Simulation summary

Q: What does r2SCAN+rVV10 give for the W/o-Hf₀.₅Zr₀.₅O₂/W stack in short circuit ((001)-oriented Pca2_1 film, (110)-oriented metal) (8 cation planes thick, ordered alloy, bcc W strained to fit the film, abrupt single-domain model, polarization counted from cubic fluorite, polarized from bottom to top, with one added H atom in the top electrode, one per 79 Å², neutral cell, planes counted from the interface that the polarization points away from) (remark: not checked against measurements)?
A: The defect-induced band shift in cation layer 7 with respect to the Fermi level is 0.00 eV and the defect-induced band shift in cation layer 8 with respect to the Fermi level is -0.01 eV.

Q: What does r2SCAN+rVV10 give for a shorted capacitor of wurtzite AlN (0001) between W(110) electrodes (8 cation planes thick, bcc W strained to fit the film, abrupt single-domain model, polarized from bottom to top, with one N vacancy in the layer of cation plane 5 from the bottom, one per 42 Å², neutral cell, planes counted from the interface that the polarization points away from) (remark: not checked against measurements)?
A: The defect-induced band shift in cation layer 7 with respect to the Fermi level is -0.70 eV and the defect-induced band shift in cation layer 8 with respect to the Fermi level is -0.19 eV.

Q: What does r2SCAN+rVV10 give for the Ir/o-HfO₂/Ir stack in short circuit ((001)-oriented Pca2_1 film, (110)-oriented metal) (8 cation planes thick, fcc Ir strained to fit the film, abrupt single-domain model, polarization counted from cubic fluorite, polarized from bottom to top, with one O moved from the film's outermost layer into the electrode at the top interface, one per 79 Å², neutral cell, planes counted from the interface that the polarization points away from) (remark: not checked against measurements; an electrode reconstructed; the defect may be spread over several sites)?
A: The defect-induced band shift in cation layer 7 with respect to the Fermi level is -0.03 eV and the defect-induced band shift in cation layer 8 with respect to the Fermi level is 0.01 eV.